formula  symmetry  system  functional  remark  result
half-Heusler LiZnAs  F-43m  (110) surface, 8.3 Å film  rev-vdW-DF2  -  CBM depth below vacuum 3.38 eV
trigonal SnSiGe2  #156  Mn_Si (next to 1 Ge and 3 Si), 1 of 8 replaced  GGA-PBEsol  -  lattice parameter a 4.078 Å; lattice parameter c 13.64 Å; ⟨dNN⟩ (dopant site, 4-fold coordination) 2.411 Å; relative change in mean atomic volume -0.224 %
SiTe2  C2/c  Nb substituting for Si, 1 in 12  GGA-PBEsol  -  net spin magnetic moment per cell 0.967 μB; maximum site-projected spin moment 0.846 μB
PdNi4Cu3  P2/c  Pt substituting for Pd, 1 in 4  GGA-PBEsol  -  electronic DOS in a window of about ±0.4 eV centered on the Fermi energy 1.234 states/eV per atom; net spin magnetic moment per cell 7.649 μB; maximum site-projected spin moment 0.485 μB
tetragonal Sr2Mg5In3  #115  In_Mg^{0} (site 4 of 4), 30-site supercell, all Δμ = 0 relative to the elemental phases  SG4  doubtful: it includes the strain energy of another functional's geometry  ΔEf -0.68 eV
AgCu8  R-3  (10-11) surface, 3.8 Å film  HSE  -  electronic DOS in a window of about ±0.2 eV centered on the Fermi energy 0.241 states/eV per atom
orthorhombic Sr3As2(100) slab  #71  6.8 Å thick film  HISS  -  calculated energy gap 0.00 eV
tetragonal LaZrSi(100) slab  #129  8.5 Å thick film  AM05  -  electronic DOS in a window of about ±0.2 eV centered on the Fermi energy 0.988 states/eV per atom
trigonal La3In2Ga(10-10) slab  #164  14.1 Å thick film  r²SCAN  -  electronic DOS in a window of about ±0.2 eV centered on the Fermi energy 0.565 states/eV per atom
monoclinic Sn2GeSi  #6  Sb_Sn (site 4 of 6), 1 of 12 replaced  r²SCAN  -  substitution energy 0.58 eV
orthorhombic ErSeO3Cl(010) slab  #62  6.9 Å thick film  GGA-PBEsol  -  CBM depth below vacuum 6.34 eV
MgPd3Au12  P4/mmm  neutral N interstitial, 32-atom cell  vdW-DF3-opt2  -  electronic DOS in a window of about ±0.4 eV centered on the Fermi energy 0.329 states/eV per atom
orthorhombic Sr2Au2Bi(110) slab  #65  13.5 Å thick film  r2SCAN+SOC  -  surface energy 0.85 J m-2
GeC  P42/mnm  -  N12  doubtful  electron effective mass 0.38 m_0
Sr2Pt6BP  R-3m  neutral P interstitial, 30-atom cell  HSE  -  electronic DOS in a window of about ±0.4 eV centered on the Fermi energy 0.285 states/eV per atom
hexagonal Sc2Co3Si  #194  In_Si, 1 of 6 replaced  HSEsol  -  electronic DOS in a window of about ±0.4 eV centered on the Fermi energy 0.383 states/eV per atom
orthorhombic Ba6Mg2In(100) slab  #69  12.1 Å thick film  PET-OMat-S (machine-learned potential)  -  surface energy 0.27 J m-2
orthorhombic YTaN2(010) slab  #62  4.8 Å thick film  GGA-PBEsol  -  work function φ 3.34 eV
monoclinic La8PtAu2(110) slab  #12  10.0 Å thick film  HSE  -  calculated energy gap 0.00 eV
Ga4Al4Te3Se5  P3m1  Sb substituting for Te (site 1 of 3), 1 in 9  r2SCAN+D3(BJ)  -  lattice parameter a 3.870 Å; lattice parameter c 33.01 Å; ⟨dNN⟩ (dopant site, 3-fold coordination) 2.604 Å; relative change in mean atomic volume -0.627 %
monoclinic LaY4As5  #12  -  MACE-MPA-0 (machine-learned potential)  without LO-TO splitting  highest optical phonon frequency at Γ 186 cm-1
Cd3SSe2  Cc  (010) surface, 12.7 Å film  Stillinger-Weber (force field)  -  surface energy 0.84 J m-2
monoclinic HfSi2  #15  Be_Si (next to 4 Hf and 4 Si), 1 of 20 replaced  GGA-PBEsol  -  electronic DOS in a window of about ±0.4 eV centered on the Fermi energy 0.207 states/eV per atom
orthorhombic ZnSbI  #63  sheet, 1L  PBEsol+D3(BJ)  -  calculated energy gap 0.74 eV